{"compound": "copper (Cu)", "space_group": "Fm-3m", "system": "cleavage along a (100) plane doped with Ru at Cu sites, 3.92 Ru per nm² or 1 per 4 primitive cells of the plane, neutral cell, cut between atomic planes 1.79 Å apart", "method": "r²SCAN", "tensile stress across the cleavage plane when rigidly opened by 0.25 Å [GPa]": 19.9, "tensile stress across the cleavage plane when rigidly opened by 0.45 Å [GPa]": 25.6, "tensile stress across the cleavage plane when rigidly opened by 0.56 Å [GPa]": 26.1, "tensile stress across the cleavage plane when rigidly opened by 0.65 Å [GPa]": 25.8, "tensile stress across the cleavage plane when rigidly opened by 0.9 Å [GPa]": 22.7, "tensile stress across the cleavage plane when rigidly opened by 1.4 Å [GPa]": 13.8}